DFT results

Q: What does r2SCAN with HSE06 band edges give for CdSe(0001) with a Bi overlayer (remark: this method failed a lab check: a barrier's change between two contacts on one III–V crystal; this method failed a lab check: a barrier's change between two nitrides or other such compounds on Si or Ge)?
A: The φ_Bn is 0.11 eV and the φ_Bp is 1.30 eV.

Task: estimate the r2SCAN with HSE06 band edges result for 6H-SiC(000-1) with an Ir2P overlayer (remark: this method failed its lab check).
Answer: φ_Bn 0.93 eV and φ_Bp 1.98 eV

Q: What does r2SCAN with hybrid band edges give for the GaN–amorphous Al0.9Ga0.1O1.5 interface (remark: a learned potential made the glass; this method failed a lab check: barrier for electrons)?
A: The conduction band offset (CBO, barrier for electrons) is 2.338 eV.

Q: What does r2SCAN+rVV10 with HSE06 band edges give for orthorhombic BaNb2O6(001) with a TiSi2(111) (Fddd) overlayer (remark: this method failed a lab check: a barrier's change between two metals on one substrate)?
A: The φ_Bn is 0.43 eV and the φ_Bp is 3.91 eV.

Q: What does r2SCAN+rVV10 with HSE06 band edges give for rhombohedral MgAl2Se4(0001) with a hexagonal AlTi4N3(0001) overlayer (remark: this method failed a lab check: a barrier's change between two metals on one substrate)?
A: The φ_Bn is 0.18 eV and the φ_Bp is 1.78 eV.

Task: estimate the r2SCAN+rVV10 with HSE06 band edges result for rhombohedral CuRhO2(01-12) with a cubic LiGa(100) overlayer (remark: this method failed a lab check: a barrier's change between two metals on one substrate).
Answer: φ_Bn 1.17 eV and φ_Bp 1.12 eV

Task: estimate the r2SCAN+rVV10 with HSE06 band edges result for InSe(0001) (P63/mmc) with a cubic Nb(111) overlayer (remark: this method failed a lab check: a barrier's change between two metals on one substrate).
Answer: φ_Bn 0.65 eV and φ_Bp 0.47 eV

Task: estimate the r2SCAN with HSE06 band edges result for H-terminated diamond(001) with a Pd2B overlayer (remark: this method failed its lab check).
Answer: φ_Bn 4.66 eV and φ_Bp 0.64 eV

Task: estimate the r2SCAN+rVV10 with HSE06 band edges result for Cr(110)/1L GaSe (remark: this method failed a lab check: a barrier's change between two contacts, against spectra).
Answer: φ_Bn 0.925 eV and φ_Bp 2.063 eV

Task: estimate the r2SCAN with HSE06 band edges result for Hf3Rh5 on 6H-SiC(0001) (remark: this method failed its lab check).
Answer: φ_Bn 1.04 eV and φ_Bp 1.87 eV

Q: What does r2SCAN with HSE06 band edges give for ZnO(000-1) with a VPd3 overlayer (remark: this method failed its lab check)?
A: The φ_Bn is 0.36 eV and the φ_Bp is 2.14 eV.

Q: What does r2SCAN+rVV10 with HSE06 band edges give for Im-3m Cr(100) on P63mc CdBr2(0001) [4H polytype] (remark: this method failed a lab check: a barrier's change between two metals on one substrate)?
A: The φ_Bn is 0.32 eV and the φ_Bp is 3.57 eV.

Q: What does r2SCAN+rVV10 with HSE06 band edges give for tetragonal CsAuCl3(001) with a cubic V3Si(100) overlayer (remark: this method failed a lab check: a barrier's change between two metals on one substrate)?
A: The φ_Bn is 0.50 eV and the φ_Bp is 0.34 eV.

Q: What does r2SCAN with HSE06 band edges give for RuAl on AlGaAs2(001) (remark: this method failed a lab check: a barrier's change between two contacts on one III–V crystal; this method failed a lab check: a barrier's change between two nitrides or other such compounds on Si or Ge)?
A: The φ_Bn is 1.08 eV and the φ_Bp is 0.66 eV.

Q: What does r2SCAN+rVV10 with HSE06 band edges give for Ga(010) on Y2O3(110) (bixbyite structure)?
A: The φ_Bn is 1.79 eV.

Q: What does r2SCAN with HSE06 band edges give for AlP(110) with a Cr overlayer (remark: this method failed a lab check: a barrier's change between two contacts on one III–V crystal; this method failed a lab check: a barrier's change between two nitrides or other such compounds on Si or Ge)?
A: The φ_Bn is 0.27 eV and the φ_Bp is 1.99 eV.

Q: What does r2SCAN+rVV10 with HSE06 band edges give for P63/mmc Co(0001) on P63mc ZnO(0001)A (remark: this method failed a lab check: a barrier's change between two metals on one substrate)?
A: The φ_Bn is 0.59 eV and the φ_Bp is 1.93 eV.

Q: What does r2SCAN+rVV10 with HSE06 band edges give for Pt(111) on YF3(001) (β-YF3 structure)?
A: The φ_Bn is 5.59 eV.

Task: estimate the r2SCAN+rVV10 with HSE06 band edges result for orthorhombic GeAsSe(001) with a cubic TbHg(100) overlayer (remark: this method failed a lab check: a barrier's change between two metals on one substrate; 4f levels left out).
Answer: φ_Bn 1.42 eV and φ_Bp 0.85 eV

Task: estimate the r2SCAN+rVV10 with HSE06 band edges result for Fm-3m ScSe(100) on P-1 HfZrO4(101) [baddeleyite (-101)] (remark: this method failed a lab check: a barrier's change between two metals on one substrate).
Answer: φ_Bn 0.43 eV and φ_Bp 4.94 eV

Task: estimate the r2SCAN+rVV10 with HSE06 band edges result for rhombohedral MgB9N(0001) with a cubic NbRh3(111) overlayer (remark: this method failed a lab check: a barrier's change between two metals on one substrate).
Answer: φ_Bn 1.26 eV and φ_Bp 1.09 eV

Task: estimate the r2SCAN+rVV10 with HSE06 band edges result for orthorhombic Ca2Ga2O5(010) with a tetragonal TiGa3(112) overlayer (remark: this method failed a lab check: a barrier's change between two metals on one substrate).
Answer: φ_Bn 0.63 eV and φ_Bp 3.37 eV

Q: What does r2SCAN+rVV10 with HSE06 band edges give for Nb2CS2/1L h-BN?
A: The φ_Bn is 4.577 eV and the φ_Bp is 1.044 eV.

Task: estimate the r2SCAN+rVV10 with HSE06 band edges result for Ru(0001) on K2NiF4-type Sr2TiO4(001) (remark: the interface didn't stay intact).
Answer: φ_Bn 1.38 eV

Q: What does r2SCAN with HSE06 band edges give for AlGaN2(10-10) with a RhO2 overlayer (remark: this method failed its lab check)?
A: The φ_Bn is 2.32 eV and the φ_Bp is 1.86 eV.

Task: estimate the r2SCAN with hybrid band edges result for the 4H-SiC–amorphous Si0.9P0.1O2.05 interface (remark: a learned potential made the glass; this method failed a lab check: barrier for electrons).
Answer: conduction band offset (CBO, barrier for electrons) 3.389 eV

Task: estimate the r2SCAN+rVV10 with HSE06 band edges result for P4/mmm SrNb4O6(001) on R3m InSe(0001) (remark: this method failed a lab check: a barrier's change between two metals on one substrate).
Answer: φ_Bn -0.25 eV and φ_Bp 1.38 eV

Q: What does r2SCAN+rVV10 with HSE06 band edges give for tetragonal AgGaSe2(110) with a cubic Fe(110) overlayer (remark: this method failed a lab check: a barrier's change between two metals on one substrate)?
A: The φ_Bn is -0.13 eV and the φ_Bp is 1.52 eV.

Task: estimate the r2SCAN+rVV10 with HSE06 band edges result for cubic MgS(100) with a cubic LiZn(111) overlayer (remark: this method failed a lab check: a barrier's change between two metals on one substrate).
Answer: φ_Bn 0.83 eV and φ_Bp 3.01 eV

Q: What does r2SCAN with HSE06 band edges give for Si(111) with a TiSi overlayer, with Be segregation (remark: this method failed its lab check)?
A: The φ_Bn is 0.39 eV and the φ_Bp is 0.73 eV.

Task: estimate the r2SCAN+rVV10 with HSE06 band edges result for Pnma ZrPtGe(001) on F-43m BAs(111)B (remark: this method failed a lab check: a barrier's change between two metals on one substrate).
Answer: φ_Bn 1.64 eV and φ_Bp 0.11 eV

Q: What does r2SCAN meta-GGA give for Pt_Mo substitutional defect at the interface between MoSi2(110) and Si(111) (impurity sheet density 1.95×10¹⁴ cm⁻²) (remark: another sort of site lies lower; a nearly equal site gives another shift; a lone dopant may differ; an idealized interface; this method failed its lab check)?
A: The barrier height for electrons (Φ_B,n) is 0.20 eV and the p-type Schottky barrier height is 0.58 eV.